Ba2CaPoO6 (Fm-3m, cubic), spin polarisation off; r2SCANh; calculated Eg: 3.29 eV
Sr5Ru3H16 (R3m, rhombohedral), gap: HSE06, wavelength: 589, thickness: 500; r2SCAN with independent particles and HSE06's gap; difference in optical absorption threshold between polarizations: 0.18 eV; linear absorption coefficient at a wavelength of 589 nm: 0.00 per μm; theoretical maximum solar cell efficiency for a film 500 nm thick: 5.7 %; ε∞ (IPA): 4.24